Simulation summary

Calculations on ReFe₂Al in F4̄3m (at the lattice parameters of MnFe₂Al) with LDA (VWN) yield a density of states within about 0.2 eV of the Fermi level of 0.984 states/eV per atom, a mean Fermi velocity of 2.014 10⁵ m/s, a spin polarisation near the Fermi level of -15.17 % and a largest spin moment on one atom of 1.796 μB. Calculations on LaCrSi in P4/nmm with LDA (remark: doubtful: the run may have ended in a false, metastable or unconverged electronic or spin state) yield a density of states within about 0.2 eV of the Fermi level of 1.586 states/eV per atom and a largest spin moment on one atom of 0.000 μB. Calculations on Ti₂Nb₃Ru₅ in P4/mmm with PBEsol+SOC yield a density of states within about 0.2 eV of the Fermi level of 0.939 states/eV per atom. Calculations on GeCPb6 in Cmm2 with r²SCAN (remark: doubtful) yield a density of states within about 0.2 eV of the Fermi level of 0.304 states/eV per atom. With PBEsol+SOC, we obtain for Ti2HfIr2CoAl2 in P-4m2 a density of states within about 0.2 eV of the Fermi level of 0.696 states/eV per atom. With optB86b-vdW, we obtain for MoCo₇ in P6̄m2 a density of states within about 0.2 eV of the Fermi level of 0.926 states/eV per atom, a spin polarisation near the Fermi level of -31.41 % and a largest spin moment on one atom of 1.549 μB. With rev-vdW-DF2, we obtain for ZrGe₂SSe₅ in Cm a density of states within about 0.2 eV of the Fermi level of 0.277 states/eV per atom. With r²SCAN, we obtain for Ti₃VRu₂Si₄ in Amm2 a density of states within about 0.2 eV of the Fermi level of 0.536 states/eV per atom, a spin polarisation near the Fermi level of -8.17 % and a largest spin moment on one atom of 1.365 μB. With HSEsol, we obtain for YPd₅S in P4/mmm a density of states within about 0.2 eV of the Fermi level of 0.337 states/eV per atom. With GGA-PBEsol, we obtain for UGeSe in I4/mmm a density of states within about 0.2 eV of the Fermi level of 1.745 states/eV per atom, a spin polarisation near the Fermi level of 71.58 % and a largest spin moment on one atom of 1.623 μB. When it is measured, the ordered moment is 0.3 μB (UGeTe type, for U). With WC, we obtain for NiAg₃ in P4/nmm (at the lattice parameters of NiPt₃) a density of states within about 0.2 eV of the Fermi level of 0.617 states/eV per atom, a spin polarisation near the Fermi level of -41.57 % and a largest spin moment on one atom of 0.385 μB. Calculations on NiCu₂Al₃ in P4/mmm (at the lattice parameters of AuCu₂Al₃) with optB88-vdW yield a density of states within about 0.2 eV of the Fermi level of 0.310 states/eV per atom. Calculations on MgTiFe₄ in F4̄3m (under uniaxial strain of +1% in the [111] direction) with GGA-PBEsol (remark: doubtful) yield a density of states within about 0.2 eV of the Fermi level of 0.740 states/eV per atom, a spin polarisation near the Fermi level of 24.20 %, a largest spin moment on one atom of 1.564 μB, a magnetocrystalline anisotropy (positive for an easy axis) of -0.001 meV/atom, a magnetocrystalline anisotropy per volume (positive for an easy axis) of -0.019 MJ/m³ and an orbital moment of the most magnetic element of 0.035 μB. Calculations on YPtPO in P4/nmm (at the lattice parameters of LaPtPO) with mBEEF yield a density of states within about 0.2 eV of the Fermi level of 0.313 states/eV per atom. Calculations on FePdAs in P4/nmm (at the lattice parameters of FePdP) with GGA-PBEsol yield a density of states within about 0.2 eV of the Fermi level of 0.999 states/eV per atom, a spin polarisation near the Fermi level of -75.96 % and a largest spin moment on one atom of 0.886 μB. Calculations on PtCuAl in Imma with GGA-PBEsol yield a density of states within about 0.2 eV of the Fermi level of 0.376 states/eV per atom. Calculations on Nb₂Ti₃V₄ in P3̄m1 ((0001) biaxial strain, ε_∥ = +2%, ε_⊥ = 0) with r2SCAN+SOC yield a density of states within about 0.2 eV of the Fermi level of 1.176 states/eV per atom, an energy relative to the unstrained cell of 12.02 meV/atom and a mean in-plane stress, positive in tension of 5.825 GPa. With HSE, we obtain for Ti₂CoPd₂Si₄ in P3̄m1 (under uniaxial strain of +1.6% in the [112̄0] direction) a density of states within about 0.2 eV of the Fermi level of 0.482 states/eV per atom, an energy relative to the unstrained cell of 1.633 meV/atom and a uniaxial stress, positive in tension of 1.901 GPa. With HISS+SOC, we obtain for La₃In₂Ga in P3̄m1 (biaxially strained by +0.8% in the (112̄0) plane) a density of states within about 0.2 eV of the Fermi level of 0.334 states/eV per atom. Calculations on Au₂CdPbS₃Te in Cm (at the lattice parameters of Ag₂CdPbS₃Te) with LDA (remark: doubtful: a control may not isolate what it is meant to, or may not be quite as described) yield a density of states within about 0.2 eV of the Fermi level of 0.393 states/eV per atom. With GGA-PBEsol, we obtain for 1T-ZrTe2 in P-3m1 (+1% uniaxial strain along [11-20]) a density of states within about 0.2 eV of the Fermi level of 0.322 states/eV per atom and a mean Fermi velocity of 4.315 10⁵ m/s. With GGA-PBEsol, we obtain for La₂BiAs in P4/mmm (under 1.5 GPa) a density of states within about 0.2 eV of the Fermi level of 0.121 states/eV per atom. With PBEsol+SOC, we obtain for Ir₃NiCu₂ in P4mm a density of states within about 0.2 eV of the Fermi level of 0.935 states/eV per atom. With AM05+SOC, we obtain for Co2PtNi2Al5 in P4mm a density of states within about 0.2 eV of the Fermi level of 0.519 states/eV per atom.